Simulation summary

crystal; symmetry; system; theory; remark; result
rhombohedral Al3CuIr3; No. 160; -; r2SCAN meta-GGA; -; "lattice constant a 2.778 angstrom; c 44.31 angstrom; density 12.13 g/cc; mean NN distance 2.591 angstrom; shortest Al–neighbor distance in the first coordination shell 2.554 angstrom; longest center-to-vertex distance in the Al coordination polyhedron 2.782 angstrom"
Ag9Zn; P4/m; -; r2SCAN meta-GGA; doubtful: the k-mesh, or the interpolation on it, may be too coarse; "lattice constant a 6.423 angstrom; c 4.119 angstrom"
rhombohedral Al4CdP4Se; No. 160; -; HSE06 hybrid DFT; -; "lattice constant a 3.920 angstrom; c 49.11 angstrom; density 3.227 g/cc; mean NN distance 2.394 angstrom"
monoclinic ordered Mg0.6Zn0.3Hg0.1S0.2Te0.8; No. 8; -2% biaxial strain in the (100) plane; HSE06 hybrid DFT; -; "lattice constant a 36.70 angstrom; b-axis length 4.315 angstrom; c 7.474 angstrom; density 4.576 g/cc; mean NN distance 2.628 angstrom; shortest Mg–neighbor distance in the first coordination shell 2.431 angstrom"